an Al₂GaInP₄(100) slab in I-42m (t_film = 5.6 Å) was studied in DFT-HSE06, where its computed band gap equals 1.8 eV.

Within DFT-PBEsol, a thin film exposing the (110) face of VFe$_2$Pt$_3$ (about 8 Å thick ({110} on the underlying tetragonal axes), with Co for the outermost Fe) (remark: doubtful) is found to have a density of states within about 0.2 eV of the Fermi level of 1.113 states/eV per atom, a spin polarisation near the Fermi level of -27.91 % and a largest spin moment on one atom of 2.917 μB.

Within DFT-PBEsol, YScIrZn(110) surface in F$\bar{4}$3m, No. 216 (7.1 Å film) is found to have a work function of 3.6 eV.

Within mBJ, BaSr$_3$Mg$_2$Si$_4$O$_{14}$ in Cm, No. 8 is found to have an electron effective mass of 0.55 electron masses.

Within DFT-HSE06, HgBiAs in P3m1 is found to have a computed band gap of 0.0 eV.

Within DFT-r2SCAN, Sr$_5$N$_2$Se$_2$ in C2/m, No. 12 is found to have a mean distance from Se to its 7 nearest neighbours of 3.163 Å.

A neutral Ga-on-As antisite in GaAl$_2$AsSb$_2$ in Cm, No. 8 (36-atom cell) was studied in DFT-r2SCAN, where its mean outward shift of the defect site's first shell of neighbours equals 0.003 Å and its largest shift of a host atom equals 0.124 Å.

Within WC, Y$_2$SSeH$_2$(11$\bar{2}$0) surface in P$\bar{3}$m1, No. 164 (5.6 Å film) is found to have an ionization energy of 4.8 eV.

Within mBEEF, Fe substituting for Mn in Y$_2$MnSe$_4$ in I4$_1$/amd, No. 141 (1 in 4) is found to have a net spin moment of the cell of 19 μB and a largest spin moment on one atom of 4.475 μB.

CuIn$_2$AsSe$_2$(100) surface in I$\bar{4}$m2, No. 119 (6.3 Å film) was studied in DFT-r2SCAN, where its work function equals 4.6 eV.

Within DFT-HSE06, ZrMnPt$_2$(100) surface in I4/mmm, No. 139 (10.0 Å film) is found to have a magnetic moment of 1.1 μB per atom.

A neutral Pd vacancy in Ti$_5$Ru$_4$Pd in P4/mmm, No. 123 (40-atom cell) was studied in BEEF-vdW, where its density of states within about 0.4 eV of the Fermi level equals 0.601 states/eV per atom.